Calculated properties

According to LDA, a (010) film of TiV6Mo5 (about 13 Å thick ({110} on the underlying cubic axes), with W for the outermost V) has a work function of 4.81 eV.
At the TM level, CaYSeS (11-20) (space group R3m, #160) (7.9 Å film) shows a work function of 2.62 eV.
At the HSEsol level, the (100) surface of LaCuAlSi2 (space group I-4m2) (4.1 Å film) shows a work function of 3.91 eV.
According to r²SCAN, a (100)-oriented film of W5Mo4 (about 9 Å thick, with Co for the outermost W) has a work function of 4.24 eV.
At the rVV10 level, an isolated sheet of V3Te2 (space group I4/mmm, #139) (3 layers) shows a work function of 4.02 eV.
According to r²SCAN+SOC, the (10-11) surface of Sr4S3 (space group R-3m) (3.6 Å film) has a work function of 2.67 eV.
According to BEEF-vdW, the (100) surface of Pd3Te2 (space group Cmcm) (3.9 Å film) has a work function of 4.75 eV.
At the LDA level, the (100) surface of HfCrN (space group P4/nmm) (9.3 Å film) (remark: doubtful) shows a work function of 3.55 eV.
At the PBEsol level, the (010) surface of Hf2CoAu (space group P21/m) (6.2 Å film) shows a work function of 4.08 eV.
According to r²SCAN, the (110) surface of HfTaMn2 (space group P4/mmm) (8.7 Å film) (remark: doubtful) has a work function of 4.55 eV.
At the HSE03 level, TaAl (110) (space group I4_1/amd, #141) (11.1 Å film) shows a work function of 4.05 eV.
According to r²SCAN, Co4NiCu2 (11-20) (space group R-3m, #166) (4.9 Å film) has a work function of 4.45 eV.
At the r²SCAN level, the (110) surface of TaCu2Zn3 (space group P4/mmm) (8.0 Å film) shows a work function of 4.43 eV.
According to HSE06, SrCuGe (100) (space group I4_1md, #109) (8.6 Å film) has a work function of 3.13 eV.
According to rev-vdW-DF2, PtSeTe (010) (space group P2_1/m, #11) (9.8 Å film) has a work function of 5.11 eV.
At the PBEsol level, TiNi6Ge6 (10-11) (space group P6/mmm, #191) (7.5 Å film) shows a work function of 4.77 eV.
At the HSE06 level, WRh3 (100) (space group Pmmn, #59) (4.3 Å film) shows a work function of 5.02 eV.
According to HISS, a (11-20)-oriented film of YCuP (about 8 Å thick (on the ordered crystal's own axes), with Au for the outermost Cu) has a work function of 4.60 eV.
According to PBEsol, the (101) surface of Y8InSe4 (space group I4/m) (3.8 Å film) has a work function of 3.15 eV.
According to HISS, RhPt2 (001) (space group I4_1/amd, #141) (17.4 Å film) has a work function of 5.66 eV.
At the HSE06 level, TiPd (110) (space group P4/mmm, #123) (15.8 Å film) shows a work function of 4.00 eV.
At the PBEsol level, the (001) surface of Ti4MoC4 (space group I4/m) (4.3 Å film) shows a work function of 3.92 eV.
At the HSE06 level, the (101) surface of MoSi2-type Au2Al (space group I4/mmm) (9.3 Å film) shows a work function of 4.57 eV.
At the r²SCAN level, CaMgCu (10-10) (space group P-62m, #189) (6.5 Å film) shows a work function of 2.80 eV.